Crystal  Symmetry  Case  Method  ΔE_sub [eV]
SrCa3Mg  #221  scandium incorporated on the strontium sublattice (ScSr), 1 in 6  DFT (PBEsol)  0.53
HfTaSe  #129  tungsten incorporated on the tantalum sublattice (WTa), 1 in 8  HSE06+D3(BJ)  0.32